compound & case & functional & remark & result \\
\hline
wurtzite AlN & (Ga_Al + Ge_Al) complex, net charge 0, electron spin 1/2, roughly Cs local symmetry & PBEsol on HSE06 geometries & this charge is never the stable one & net spin on all the Al atoms 0.22 electrons; net spin on all the Ga atoms 0.00 electrons; net spin on all the Ge atoms 0.23 electrons; net spin on all the N atoms 0.55 electrons \\
corundum (Al2O3) & (N_O + Zn_Al) complex, charge state +1, total spin 1/2, approximate point group C1 & PBEsol on HSE06 geometries & this charge is never the stable one & net spin on all the Al atoms 0.02 electrons; net spin on all the N atoms 0.61 electrons; net spin on all the O atoms 0.32 electrons; net spin on all the Zn atoms 0.04 electrons \\